Computed values

With DFT (r2SCAN), we obtain for YMg9Ag3 (C2/m) a net magnetic moment of 0.0 μB/atom.
Calculations on the (211) surface of Nb3P (Pm-3n) with DFT (r2SCAN) yield a surface energy of 1.9 J/m2.
Calculations on the (11-20) BaZn3Al2 surface (No. 191) with r2SCAN+rVV10 yield a surface energy of 0.8 J/m2.
In experiments on InVO4 (phase not stated), the density is 4.61 g/cm³ (crystalline phase). Calculations on orthorhombic indium vanadate with DFT (r2SCAN) yield a density of 4.69 g/cm³, an energy above competing phases of -44 meV/atom and a cohesive energy of 5.35 eV/atom.